Crystal & Symmetry & Case & Method & Remark & Result \\
\hline
alpha-bismuth trioxide & - & -0.8% (001) biaxial strain & DFT-PBEsol & - & ΔE vs. the undeformed cell 0.861 meV atom⁻¹; average in-plane stress (tensile positive) -1.082 GPa \\
La₂TaVO₈ & I4̄m2 & - & DFT-r2SCAN & - & ρ 5.554 g/cm^3; mean distance to the closest neighbouring atom 1.898 Å; a 7.529 Å; c-axis lattice parameter 6.727 Å; mean bond length at the V site for 4-fold coordination 1.721 Å; mean bond length at the Ta site for 4-fold coordination 1.851 Å \\
TaPt & P4/nmm & - & SCAN & - & E_f -0.76 eV atom⁻¹ \\
ZrAg2 & I4/mmm & - & MS2 & - & N(E) within ~0.2 eV of E_F 0.541 states/eV per atom; Fermi-surface average of v_F 2.469 10⁵ m/s \\
ordered Hg₀.₃₇₅Zn₀.₆₂₅S₀.₆₂₅Se₀.₃₇₅ & P3m1 & - & DFT-PBEsol & - & lowest optical-branch frequency at the BZ center (negative for an imaginary mode) 13.46 cm^-1 \\
CuNiP & F4̄3m & - & WC & - & lowest optical-branch frequency at the BZ center (negative for an imaginary mode) 196.0 cm^-1 \\
C11b HfPd₂ & - & - & DFT-r2SCAN & without LO-TO splitting & highest-frequency Γ mode without LO–TO splitting 190 cm^-1 \\
Au2In2TeSe3 & C2 & - & SCAN+rVV10 & - & theoretical direct gap E_g,dir 0.986 eV \\
RuIr₂ & Cmcm & - & DFT-HSE06 & - & theoretical energy gap 0.00 eV \\
RuLiZn2 & P4/mmm & - & DFT-HSE06 & without LO-TO splitting & highest-frequency Γ mode without LO–TO splitting 396 cm^-1 \\
IrNiCuAl₃ & P4mm & - & vdW-DF2 & - & atomic volume 13.8 Å³/atom \\
ScMnNiPt & F-43m & - & DFT-r2SCAN & - & lowest optical-branch frequency at the BZ center (negative for an imaginary mode) 114.0 cm^-1 \\